[PET-OMat-S (machine-learned potential)] tetragonal WAu₄ (space group I4/m): second-order elastic constant C44 = 32.52 GPa, Hill-averaged Poisson ratio = 0.448, speed of sound (longitudinal, polycrystalline) = 3.166 km/s, isotropic aggregate VS = 0.974 km/s, Debye temperature (elastic) = 127.3 K
[r²SCAN] rhombohedral TaNb₃Mo₃Al (space group R3), +1.5% biaxial strain parallel to (112̄0): electronic DOS in a window of about ±0.2 eV centered on the Fermi energy = 0.591 states/eV per atom, elastic strain energy = 7.357 meV/atom, average of the two in-plane principal stresses (tension taken as positive) = 4.806 GPa